Computed values

According to B3LYP-D4/C-PCM with no outer waters, the aqueous [Au(HSO4)(H2O)3]²⁺ ion (square planar, singlet, ligand bound by 1 sulfuryl O, protonated at sulfuryl O; ligand, in any protonation state: sulfate) has a bond length from Au to the ligand's sulfuryl O of 1.990 Å, a shortest bond length from Au to water of 2.009 Å and a longest bond length from Au to water of 2.029 Å.